Calculated properties

Calculations on oxygen-vacancy–nitrogen complex near the interface of an amorphous HfO$_2$ film on amorphous InGaZn$_4$O$_7$ (0.9 Å into the amorphous InGaZn4O7 from interface 2) with TASK (remark: one site in one model; shallow levels aren't counted; the defect moves or rebonds away from this site; includes a wider rearrangement of the stack; a more oxidized form may be more stable) yield a stable charge state at the VBM of amorphous InGaZn$_4$O$_7$ of 5 e.